First-principles data

Q: What does r2SCAN + T-matrix and Boltzmann transport give for the H_P defect in zinc-blende AlP (1×10²⁰ cm⁻³ defects in the +2 charge state, H displaced from the lattice site on relaxation, without phonon–carrier scattering) (remark: this method missed its lab check on dopants that give free carriers; the defect's scattering is probably a little low)?
A: The 200 K lattice thermal conductivity is 55.8 W m⁻¹ K⁻¹, the 400 K lattice thermal conductivity is 33.3 W m⁻¹ K⁻¹ and the 600 K lattice thermal conductivity is 24.7 W m⁻¹ K⁻¹.

Task: estimate the DFT-PBEsol result for the W monovacancy at a 1/2⟨111⟩ dislocation of screw character in cubic W in Im-3m (dislocation with b = 1/2⟨111⟩ lying along ⟨111⟩, defect–image distance 8.2 Å along the line).
Answer: core-centre distance of the minimum-energy site 1.5 Å and Voronoi excess volume of its most favourable core site before segregation 3.4 %

Task: estimate the hybrid DFT (HSE06) result for the Ti_i defect in zinc-blende GaAs in F-43m (most stable geometry for each charge state).
Answer: ε(+2/+1) − E_VBM at ΔV/V = -1.5% (hydrostatic) 0.572 eV, ε(+2/+1) − E_VBM at ΔV/V = +1.5% (hydrostatic) 0.614 eV, charge transition level ε(+2/+1) relative to the VBM at -2% biaxial strain in the (001) plane, most favorable defect orientation 0.496 eV, charge transition level ε(+2/+1) relative to the VBM at +2% biaxial strain in the (001) plane, most favorable defect orientation 0.503 eV, ε(+2/+1) − E_VBM for the lowest-energy orientation under [110] uniaxial stress at -1% strain 0.529 eV and ε(+2/+1) − E_VBM for the lowest-energy orientation under [110] uniaxial stress at +1% strain 0.571 eV

Q: What does LAK on r2SCAN geometries give for a Ga atom (bonded to 5 O; to 4 O without the defect; 2.38 Å from the defect) at interstitial H (charge -1; as a hydroxyl; nearest metals Ga at 2.4 Å, In at 2.6 Å, In at 2.7 Å, In at 3.2 Å and In at 3.2 Å) in amorphous phase of In-Ga-Zn-O with 2:2:1 cation stoichiometry (remark: such values missed their lab check; a learned potential made the glass; metals trap two of the electrons, and in HSE06 such forms are almost never as stable as charge +1; includes a lasting rearrangement of the glass; the sign means little, as η is near 1)?
A: The NQCC C_Q for Ga-71 is -11.5 MHz.

Task: estimate the LAK on r2SCAN geometries result for a Ga atom (bonded to 4 O at 1.82 to 1.84 Å) in amorphous phase of In-Ga-Zn-O with 10:1:1 cation stoichiometry (quenched structure 1, no defects) (remark: such values missed their lab check; a learned potential made the glass).
Answer: NQCC C_Q for Ga-71 -11.7 MHz

Q: What does r2SCAN ΔSCF on r2SCAN+rVV10 geometries give for a C atom (bonded to 3 H and N; one of 4 alike) of intact adsorbed SiH2(NMe2)2 on bare NiSi (010) substrate (Pnma axes, b < a, c) (coverage 0.89 × 10¹⁴ cm⁻²) (remark: not checked against measurements; the thin slab distorts; the surface is metastable, as it has a lower form)?
A: The initial-state part of the C 1s shift (relative to C bonded to 3 H and N in gaseous SiH2(NMe2)2, after adding the adsorbate-free surface's work function) is 1.41 eV.

Q: What does optB88-vdW//rev-vdW-DF2 give for SiBrN(CH3)2 on Si-terminated TaSi2(10-12) (remark: the same calculation in rev-vdW-DF2 missed its lab check)?
A: The formation energy with gas-phase CH4, NH3, SiH4, HBr and H2 molecules as reference is -0.76 eV.

Q: What does DD-RSH-CAM give for Cd on Ge's site in GeSi3 in P-4m2 (an ordered alloy)?
A: The r_min(Cd–Si), charge state q = 0 is 2.49 Å, the Δr(Cd) from the lattice site, q = 0 is 0.08 Å, the r_min(Cd–Si), charge state q = -1 is 2.49 Å, the Δr(Cd) from the lattice site, q = -1 is 0.04 Å, the r_min(Cd–Si), charge state q = -2 is 2.49 Å and the Δr(Cd) from the lattice site, q = -2 is 0.01 Å.